DFT results

According to HISS, CoAl₂ in P6̄2m has a volume of 12.5 Å³/atom.